Calculated properties

- Ca₄MgO₆Zn (C2/m): MACE-MPA-0 (machine-learned potential) shear modulus (Hill average) 60.72 GPa, Young's modulus (Hill average) 155.5 GPa, highest zone-centre vibration of the computed cell 519.7 cm⁻¹, energy of mixing from Ca2ZnO3 and Ca2MgO3 in the P-3m1 structure -0.617 meV/atom, Poisson's ratio (Hill average) 0.280, longitudinal speed of sound in a polycrystal 7.246 km/s
- AuLaPb (P6₃mc): DFT-r2SCAN shear modulus (Hill average) 33.46 GPa, Young's modulus (Hill average) 86.25 GPa, elastic constant C11 121.8 GPa, elastic constant C12 66.92 GPa, elastic constant C13 41.76 GPa, elastic constant C33 86.51 GPa